Computed values

r2SCAN run on TiPt2Al4 (space group No. 166), (10-11) facet, 10.9 Å film finished: nearest-neighbor distance averaged over all atoms = 2.525 Å, distance between the top and bottom atomic planes of the slab = 10.18 Å, minimum interatomic distance = 2.393 Å